Simulation summary

r2SCAN+rVV10 predicts that BaLaAuTe2Se (Cmcm) has a splitting of the top two valence bands of 0.07 eV.

DFT (r2SCAN) predicts that Zr₂Ti₃Ir (P6₃/mmc, No. 194) has a real part ε1 of the complex permittivity for 633 nm light of -8.1 and an imaginary permittivity ε″ at 633 nm of 21.

DFT (r2SCAN) predicts that VRuGe (P3̄m1, No. 164) has a volume magnetization μ0M of 0.15 T and a spin polarisation at the Fermi level of -25 %.

DFT (r2SCAN) predicts that Ca₆AgGa₂ (P4₂/mnm, No. 136) has a silver electric field gradient (Vzz) of -2.65 ×10²¹ V/m², an electric field gradient asymmetry η at the silver nucleus of 0.25, a gallium electric field gradient (Vzz) of -3.84 ×10²¹ V/m², an electric field gradient asymmetry η at the gallium nucleus of 0.41, a magnitude of the Ga quadrupole coupling constant of 15.9 MHz and a highest-frequency Ga NQR line of 8.15 MHz.

r2SCAN+rVV10 gives C₂H₈ClNS (P2₁/c, No. 14) an average partial charge on carbon by Bader partitioning of 0.12 e, an average partial charge on hydrogen by Bader partitioning of 0.22 e, an average partial charge on nitrogen by Bader partitioning of -1.16 e, an average partial charge on sulfur by Bader partitioning of -0.08 e and an average partial charge on chlorine by Bader partitioning of -0.76 e.

DFT (r2SCAN) predicts that ZrTaRh2 (Amm2) has a Zr–Rh nearest-neighbor distance of 2.64 Å and a Ta–Rh nearest-neighbor distance of 2.70 Å.

hybrid DFT (HSE06) gives LaCuMnSe3 (P21/m) a computed energy gap of 1.54 eV.

r2SCAN+rVV10 gives CsGd₂CuTeS₃ (Cmcm, No. 63) a normalized first moment of the occupied S 3p projected density of states about the VBM of -2.86 eV.